{"compound": "free-standing (112) slab of tetragonal (P42/nmc) HfO2 with 8 cation layers", "system": "indexed using lattice constants 3.6 × 3.6 × 5.2 Å, double-sided O adsorption as peroxo species, +1 O per face per lateral cell of 36 Å²", "method": "HSE06 on r2SCAN+rVV10 geometries", "remark": "not checked against measurements", "surface energy (mean of both faces, relative to the crystal and free O2 at 0 K) [J/m²]": 1.5, "energy relative to the bulk monoclinic (P21/c) phase and free O2 at 0 K [meV per cation]": 566.8, "energy of the crystal that it was cut from relative to the bulk monoclinic (P21/c) phase [meV per cation]": 154.7, "energy change from the bare film (per O added as a peroxide, taking up O2, negative if favorable) [eV]": -0.533, "magnitude of the difference between its faces' vacuum levels [eV]": 1.13, "change in ionisation energy from the bare film (from the bulk band edge, mean of both faces) [eV]": 1.93}
{"compound": "wurtzite AlN with Be on 8.33% of the cation sites and O on 8.33% of the anion sites", "system": "stress-free, one quasi-random Al44Be4N44O4 cell, uniform polarization reversal through the layered hexagonal structure", "method": "r²SCAN", "remark": "not checked against measurements", "switching barrier [meV per formula unit]": 230.4, "energy of the reversed state relative to the start, with the dopants left in place [meV per formula unit]": -0.7, "spontaneous polarization (half the charge switched along c) [μC/cm²]": 133.6}
{"compound": "cubic W (tungsten)", "space_group": "Im-3m, no. 229", "system": "under uniaxial tension along [210], all other stress components relaxed", "method": "GGA-PBEsol", "true tensile stress (at 12.5% tensile strain) [GPa]": 30.2, "true tensile stress (at 13.8% tensile strain) [GPa]": 29.7, "true tensile stress (at 15% tensile strain) [GPa]": 28.6}
{"compound": "β-silicon nitride", "system": "point defect Sc(Si)", "method": "HSE", "remark": "not checked against measurements", "zero phonon line (electron capture at charge 0) [eV]": 5.18, "relaxation energy (electron capture at charge 0) [eV]": 0.82, "mean phonon energy (electron capture at charge 0) [meV]": 89, "lower bound on the Huang Rhys factor (electron capture at charge 0)": 9.3, "classical barrier to nonradiative capture (electron capture at charge 0) [eV]": 5.77, "emission peak if radiative (electron capture at charge 0) [eV]": 4.36}
{"compound": "N2H4(ads) → NH2NH(ads) + H(ads) on MeCp-covered Ir(111) (1.9 MeCp/nm²)", "system": "1.61 nm² surface supercell", "method": "harmonic transition-state theory on optB88-vdW//rev-vdW-DF2", "remark": "the same calculation in rev-vdW-DF2 missed its lab check on clean surfaces' barriers", "log10 of the forward rate constant in s⁻¹ (200 °C)": 5.3, "log10 of the forward rate constant in s⁻¹ (300 °C)": 6.4, "log10 of the forward rate constant in s⁻¹ (400 °C)": 7.3, "log10 of the backward rate constant in s⁻¹ (300 °C, per site at unit coverages)": 5.4}
{"compound": "clean amorphous Al2O3", "system": "MoOCl4 adsorbed, 1.11 nm² surface unit cell", "method": "r2SCAN+rVV10", "remark": "one patch of a glass that a learned potential made; the adsorbed molecule has a nearly broken bond", "shortest distance from the molecule's Mo to the surface's O [Å]": 1.92, "shortest distance from the molecule's Cl to the surface's Al [Å]": 2.20, "elongation of the molecule's most stretched Mo-Cl bond on adsorption [%]": 20, "net Bader charge of the adsorbed molecule [e]": -0.39}
{"compound": "the gas-phase dissociative electron attachment e⁻ + AlOCl2 → AlOCl + Cl⁻", "method": "r2SCAN-D4//ωB97X-D3(BJ)", "remark": "not checked against measurements", "thermochemical threshold energy at 0 K [eV]": -0.20}
{"compound": "Ti(CH3)Cl3 on the Si/Ti-terminated C54 TiSi2(131) surface (a < b < c setting)", "method": "rev-vdW-DF2", "remark": "this method missed its lab check; some starts fell apart, so it may be short-lived", "adsorption energy (negative if bound) [eV]": -3.15, "formation energy (against Ti(s), CH4(g), HCl(g) and H2(g)) [eV]": -6.08}
{"compound": "single Ru_Mo defect on a site 0.7 Å under the stepped (321) surface of Mo", "method": "rev-vdW-DF2", "height of Ru above the clean surface's top atoms [Å]": -0.86, "displacement of Ru from the lattice site [Å]": 0.12, "distance from Ru to the nearest Mo [Å]": 2.53, "Bader charge of Ru [e]": -0.70, "largest displacement of a host atom [Å]": 0.05}
{"compound": "P42/nmc-phase Hf0.5Zr0.5O2 whose cation sites are 6.25% Gd and whose O sites are 1.56% vacant, the vacancies compensating the dopant", "system": "film constrained in plane to the (111) net of the polar phase, biaxially strained by +2%, own lowest-energy orientation, alloy modeled by one Hf15Zr15Gd2O63 SQS", "method": "GGA-PBEsol", "remark": "the same calculation in r2SCAN+rVV10 missed its lab check; the tetragonal cell is distorted, and is tetragonal only on average", "mean static permittivity (at fixed strain)": 35.3, "static permittivity normal to the film (at fixed strain, with its fourfold axis at about 55° to the film's normal)": 35.8, "lowest principal static permittivity (at fixed strain)": 21.2, "middle principal static permittivity (at fixed strain)": 35.8, "highest principal static permittivity (at fixed strain)": 48.9}
{"compound": "6.25 cat.% Y-doped ZrO2 in the m-phase (P21/c) with 1.56% of its O sites vacant for charge balance and the dopants progressively filling adjoining cation layers perpendicular to the b direction of the ferroelectric cell", "system": "Zr30Y2O63 supercell, zero stress", "method": "DFT-LDA", "mean static permittivity (at fixed strain)": 19.2, "mean optical permittivity": 5.20, "lowest principal static permittivity (at fixed strain)": 15.9, "middle principal static permittivity (at fixed strain)": 20.1, "highest principal static permittivity (at fixed strain)": 21.6}
{"compound": "the gas-phase dissociative ionization e⁻ + NsBu2 → CH3CH2CHNCH(CH3)CH2CH3 + CH3⁺ + 2 e⁻", "system": "parent molecule: di-sec-butylaminyl radical", "method": "r2SCAN-D4//ωB97X-D3(BJ)", "remark": "not checked against measurements", "thermochemical threshold energy at 0 K [eV]": 10.97}
{"compound": "CH3C(N)CH2O on Cu(111)", "method": "rev-vdW-DF2", "remark": "this method missed its lab check", "formation energy (against CH4(g), NH3(g), H2O(g) and H2(g)) [eV]": 3.80}
{"compound": "Ru (0001), bare", "system": "reaction HfCl4 → HfCl3* + Cl* at a full inhibitor layer of HCOOH (bound by HCOOH → CHO2* + ½ H2; 7.6 per nm²), 1.57 nm² slab cell, gas phase at 10 Pa", "method": "transition-state theory on rev-vdW-DF2//r2SCAN+rVV10", "remark": "not checked against measurements; from a constrained structure, not a true saddle; the inhibitors move aside, over an unknown barrier; the product can fall back, so it assumes a further step that takes 1 s; with estimated vibrations", "log10 of the net rate per site in s⁻¹, ignoring competing reactions (150 °C)": -11.9, "log10 of the net rate per site in s⁻¹, ignoring competing reactions (250 °C)": -12.2, "log10 of the net rate per site in s⁻¹, ignoring competing reactions (350 °C)": -12.3}
{"compound": "Si(100)-(2×1):H with one H per dimer atom", "system": "reaction Si-H* + Ge2H6 → Si-GeH2(GeH3)* + H2, 1.18 nm² surface unit cell", "method": "ωB97M-V//r2SCAN+rVV10", "remark": "r2SCAN+rVV10 missed its lab check on barriers", "activation barrier (from the adsorbed state) [eV]": 2.90, "transition-state energy (relative to the separated reactants) [eV]": 2.40}
{"compound": "adlayer of NH2 on the Si-terminated (011) surface of MnP-type RhSi (lattice parameters b < a < c)", "system": "1.58 nm² surface supercell", "method": "r2SCAN+rVV10//rev-vdW-DF2", "remark": "not checked against measurements", "mean formation energy per adsorbate (0.6 per nm², against NH3(g) and H2(g)) [eV]": -0.99, "mean formation energy per adsorbate (2.5 per nm², against NH3(g) and H2(g)) [eV]": -0.92, "mean formation energy per adsorbate (5.1 per nm², against NH3(g) and H2(g)) [eV]": -0.88}